Computed values

r2SCAN run on alpha-Al2O3 in R-3c, Zn on Al's site next to Zn on Al's site, in its lowest form at each charge (remark: the supercell may bias an open shell's anisotropy; not checked against measurements) finished: slope of the formation energy with tensile biaxial strain in the (001) plane (charge -1, Fermi level at the valence band top) = -339 meV/%, slope of the formation energy with tensile strain under uniaxial stress along [100] (charge -1, Fermi level at the valence band top, minimum over orientations) = -147 meV/%, slope of the formation energy with tensile strain under uniaxial stress along [100] (charge -1, Fermi level at the valence band top, maximum over orientations) = -103 meV/%
r2SCAN run on HfO2 in #29, hafnium-site magnesium paired with hafnium-site tantalum, global-minimum configuration found for each charge state (remark: the supercell may bias an open shell's anisotropy; not checked against measurements) finished: slope of the formation energy with tensile biaxial strain in the (001) plane (charge -2, Fermi level at the valence band top) = 4 meV/%, slope of the formation energy with tensile strain under uniaxial stress along [100] (charge -2, Fermi level at the valence band top) = 47 meV/%